DFT results

Task: estimate the HSE06 on r2SCAN+rVV10 geometries result for non-polar orthorhombic (Pbcn) HfO2 with Y on 6.25% of the cation sites, compensating vacancies on 1.56% of the O sites and uncompensated vacancies on 3.12% of the O sites (stress-free, Hf30Y2O61 SQS supercell, one configuration) (remark: not checked against measurements; an electronic state is unsure).
Answer: energy relative to the polar o-phase (Pca2_1) 35.7 meV per formula unit